Simulation summary

* Y2PF3 (Cmmm), at 4 GPa: DFT (r2SCAN) (remark: doubtful: two programs disagree under PBEsol) minimum optical phonon frequency ω_min at the Γ point (imaginary modes negative) -75.79 cm-1
* ordered Hg0.5Zn0.5Se (P63mc): Stillinger-Weber (force field) minimum optical phonon frequency ω_min at the Γ point (imaginary modes negative) 31.12 cm-1
* ordered Sc0.75Al0.25N (P4/mmm): PET-OMAD-S+D3(BJ) (machine-learned potential) minimum optical phonon frequency ω_min at the Γ point (imaginary modes negative) 152.2 cm-1
* Hf2Ti3C5 (R-3m): PET-MAD-S 1.6 (machine-learned potential) minimum optical phonon frequency ω_min at the Γ point (imaginary modes negative) 100.5 cm-1
* VTaTiC3 (P3m1): SevenNet-l3i5 (machine-learned potential) minimum optical phonon frequency ω_min at the Γ point (imaginary modes negative) 121.9 cm-1
* ordered Ge0.75Si0.25 (C2/m), -3% biaxial strain in the (001) plane: PET-MAD-S 1.6 (machine-learned potential) minimum optical phonon frequency ω_min at the Γ point (imaginary modes negative) 67.22 cm-1
* Tl4As3 (R-3m): PET-OMat-S (machine-learned potential) minimum optical phonon frequency ω_min at the Γ point (imaginary modes negative) -46.10 cm-1
* Sn2SSe (P4/mmm): DFT (r2SCAN) minimum optical phonon frequency ω_min at the Γ point (imaginary modes negative) -119.5 cm-1
* TiSiO4 (titanium orthosilicate) (F-43m): DFT (PBEsol) minimum optical phonon frequency ω_min at the Γ point (imaginary modes negative) 18.85 cm-1, average ε∞ 2.597
* Na2MgSn (P63/mmc), +2% uniaxial strain along [0001], other dimensions held: DFT (PBEsol) minimum optical phonon frequency ω_min at the Γ point (imaginary modes negative) 47.61 cm-1
* Pd5CoGeSi2 (Amm2): PET-OMat-S (machine-learned potential) minimum optical phonon frequency ω_min at the Γ point (imaginary modes negative) 66.30 cm-1
* Ti2TaWRu4 (P4/mmm): PET-OMat-S (machine-learned potential) minimum optical phonon frequency ω_min at the Γ point (imaginary modes negative) 60.27 cm-1
* wurtzite Si0.5Ge0.5 (P63mc), -2.4% uniaxial strain along [0001]: GFN1-xTB (tight binding) minimum optical phonon frequency ω_min at the Γ point (imaginary modes negative) 58.38 cm-1
* gallium antimonide-I, +3% uniaxial strain along [111], other dimensions held: MACE-MPA-0 (machine-learned potential) minimum optical phonon frequency ω_min at the Γ point (imaginary modes negative) 188.8 cm-1